Computed values

cubic SrTiO3 (space group Pm-3m), Y on Sr's site by DFT (r2SCAN) -> closest yttrium–oxygen distance, charge state +1 2.37 Å, Y dopant offset from the lattice site at q = +1 0.20 Å
orthorhombic PbZrO3, Y_Zr defect by DD-RSH-CAM (remark: this charge state isn't settled) -> closest yttrium–oxygen distance, charge state +1 2.18 Å, Y dopant offset from the lattice site at q = +1 0.05 Å, closest yttrium–oxygen distance, charge state -1 2.14 Å, Y dopant offset from the lattice site at q = -1 0.03 Å